crystal & symmetry & system & functional & remark & result & experimental value \\
\hline
BAl3P3As & P3m1 & - & PBEsol & - & hole effective mass (harmonic mean over directions) 0.333 m_e; polycrystalline shear modulus in the Voigt-Reuss-Hill approximation 46.28 GPa; Hill-averaged Young's modulus 118.5 GPa; elastic stiffness constant C11 147.2 GPa; elastic stiffness constant C12 55.94 GPa & - \\
BaSc2Al2O7 & P6_3/m & external pressure of 4.5 GPa & r2SCAN+rVV10 & - & hole effective mass (harmonic mean over directions) 2.254 m_e & - \\
C2H8CaN2O4Te2 & P2_1/c & external pressure of 8 GPa & r2SCAN+rVV10 & - & hole effective mass (harmonic mean over directions) 1.497 m_e & - \\
ordered CdS0.5Se0.5 & P3m1 & applied [11-20]–[1-100] shear of +1.12% & r2SCAN & - & hole effective mass (harmonic mean over directions) 0.355 m_e; E_strained − E_unstrained 0.171 meV per atom; shear stress 0.169 GPa & - \\
MgSbTe2I & C2/m & - & PBEsol & - & hole effective mass (harmonic mean over directions) 0.454 m_e & - \\
Mg2YSbO6 & R3 & - & r2SCAN & doubtful & hole effective mass (harmonic mean over directions) 3.756 m_e & - \\
K2CdCl4 & C2/m & - & MS1 & doubtful & hole effective mass (harmonic mean over directions) 1.639 m_e & - \\
SrLiBi & P-6m2 & - & r2SCAN & - & hole effective mass (harmonic mean over directions) 0.369 m_e; polycrystalline shear modulus in the Voigt-Reuss-Hill approximation 21.81 GPa; Hill-averaged Young's modulus 52.82 GPa; elastic stiffness constant C11 72.93 GPa; elastic stiffness constant C12 16.75 GPa & - \\
NaGeBiTe3 & P3m1 & +1% uniaxial strain parallel to [0001] & rMGGAC & - & hole effective mass (harmonic mean over directions) 0.558 m_e & - \\
Cd2TaN3 & C2/m & +0.8% uniaxial strain parallel to [100] & HSE06 & doubtful & hole effective mass (harmonic mean over directions) 0.657 m_e & - \\
SbNO & I212121 & -4.5% uniaxial strain along [001], other dimensions held & r2SCAN & - & hole effective mass (harmonic mean over directions) 2.638 m_e; E_strained − E_unstrained 3.562 meV per atom; uniaxial stress (+ tensile, − compressive) -1.260 GPa & - \\
GaAl5P4As2 & Cm & +1% biaxial strain in the (001) plane & r2SCAN+rVV10 & - & hole effective mass (harmonic mean over directions) 0.367 m_e & - \\
cubic perovskite TlNiF3 & - & - & HSE06 & - & hole effective mass (harmonic mean over directions) 1.602 m_e; maximum local spin moment 1.800 μ_B & - \\
C8H8Cl4 & P21/c & - & rVV10 & - & hole effective mass (harmonic mean over directions) 1.750 m_e & - \\
ordered Hg0.5Zn0.5O & R-3m & (10-10) biaxial strain, ε = -0.8% & SCAN & doubtful: a label or description may not fit the structure that was computed & hole effective mass (harmonic mean over directions) 1.205 m_e & - \\
Sr2BiSbO6 & R-3 & lattice parameters set to Ca2BiSbO6 values & r2SCAN & - & hole effective mass (harmonic mean over directions) 0.986 m_e; median optical excitation energy 8.093 eV & - \\
orthorhombic stannous selenide & Pnma & +0.75% uniaxial strain parallel to [001] & vdW-DF-C09 & - & hole effective mass (harmonic mean over directions) 0.319 m_e & unstrained SnSe (orthorhombic, distorted NaCl, Pnma): hole mass = 0.15 m_e \\
Sr3MoO6 & P2_1/c & (100) biaxial strain, ε = +1% & r2SCAN & doubtful & hole effective mass (harmonic mean over directions) 4.099 m_e & - \\
GaVO4 & I41/a & - & PBEsol & doubtful & hole effective mass (harmonic mean over directions) 3.060 m_e & - \\
C5FeSe5 & C2/c & (100) biaxial strain, ε = +1% & LDA & - & hole effective mass (harmonic mean over directions) 1.180 m_e & - \\
C10H24Cu2N4O8 & P-1 & external pressure of 4 GPa & MVS & not the ground state; doubtful & hole effective mass (harmonic mean over directions) 2.886 m_e & - \\
Ru2As2TeSe & P-1 & lattice parameters set to Fe2As2TeSe values & r2SCAN & doubtful & hole effective mass (harmonic mean over directions) 0.495 m_e & - \\
Cs3SO4H & P-43m & -1% uniaxial strain parallel to [111] & r2SCAN & - & hole effective mass (harmonic mean over directions) 0.573 m_e; E_strained − E_unstrained 0.282 meV per atom; uniaxial stress (+ tensile, − compressive) -0.273 GPa & - \\
BaVAsO6 & P-31m & - & MS0 & - & hole effective mass (harmonic mean over directions) 1.490 m_e; relative energy E_rel (reference: P312 ordering) -17.91 meV per atom & - \\
C6H12Se2 & P-1 & - & r2SCAN+D3(BJ) & doubtful & hole effective mass (harmonic mean over directions) 4.085 m_e & - \\
C16H28CuN2O2 & C2/c & (100) biaxial strain, ε = -1.5% & rVV10 & doubtful & hole effective mass (harmonic mean over directions) 5.397 m_e & - \\
MgZn4Se4Te & Imm2 & -3.6% biaxial strain in (001), no Poisson relaxation & r2SCAN & doubtful & hole effective mass (harmonic mean over directions) 0.365 m_e & - \\
Al2SSe2 & Cc & -0.5% uniaxial strain parallel to [001] & PBEsol & doubtful & hole effective mass (harmonic mean over directions) 0.734 m_e & - \\
NaNCO & R3m & (0001) biaxial strain, ε = -2.4% & LDA & - & hole effective mass (harmonic mean over directions) 2.034 m_e; E_strained − E_unstrained 2.433 meV per atom; average in-plane stress (σxx + σyy)/2 (tensile > 0) -1.318 GPa & - \\
Ga2SSe2 & C2/m & lattice parameters set to Sc2SSe2 values & r2SCAN & - & hole effective mass (harmonic mean over directions) 0.623 m_e & - \\
Mg4Zn4S7Se & P3m1 & - & TASK & - & hole effective mass (harmonic mean over directions) 0.783 m_e & - \\
C7H5Br2NO2 & P-1 & +1.5% uniaxial strain parallel to [001] & r2SCAN+D3(BJ) & - & hole effective mass (harmonic mean over directions) 2.844 m_e & - \\